Simulation summary

According to r2SCAN+rVV10, R-3m KBiS2(11-20) on R-3c GaF3(10-14) has a work per unit area to separate the interface into two free surfaces of 0.925 J/m2, a minimum atom–atom distance between film and substrate of 2.30 Å and a dipole-induced potential shift at the interface of -3.33 eV. According to r2SCAN+rVV10, I41/amd Sn(110) on P212121 As2O5(101) (remark: this method failed a lab check: work of separation) has a work per unit area to separate the interface into two free surfaces of 1.65 J/m2.